First-principles data

* ZnTe (F-43m), Al on Zn's site, charge +1, Td symmetry: r²SCAN mean distance from Al to 4 Te neighbours (for the defect's Al, 64-site cell, one k-point) 2.646 Å, net spin moment 0 μB